1. monoclinic CaNa2ZrS4 (calcium sodium zirconium sulfide) (Pc, no. 7): PBEsol mean distance from the Na site to its 5 nearest neighbours 2.779 Å